Calculated properties

DD-PBE0 on HSE06 geometries gives Ga-site Cr in hexagonal GaN (charge +1, spin 1, about C3v symmetry, nucleus: Ga with 4 N at 1.94 to 1.96 Å, 6.07 Å from the atom with the most spin, mean of 6 alike) a quadrupole coupling eQVzz/h of ⁶⁹Ga of 4.43 MHz and a net spin on the atom (in its Voronoi cell) of 0.000 electrons.
DD-PBE0 on HSE06 geometries gives Ga-site Ir in ZnGaInO4 (No. 10) (Ga and Zn ordered in rows, charge +3, spin 1/2, about Cs symmetry, nucleus: Ga with 4 O at 1.85 to 1.94 Å, 3.24 Å from the atom with the most spin) a quadrupole coupling eQVzz/h of ⁶⁹Ga of 16.8 MHz and a net spin on the atom (in its Voronoi cell) of 0.000 electrons.